H_i in a-In-Sn-Zn-O (In:Sn:Zn = 3:1:2), charge -1, with H bonded to Zn at 1.79 Å, In at 1.80 Å, and 2.46 Å from the nearest O
functional: r²SCAN
remark: a learned potential made the glass; this method's wavenumbers just missed their lab check
highest harmonic wavenumber of H: 1542 cm-1
Bader charge of H: -0.42 e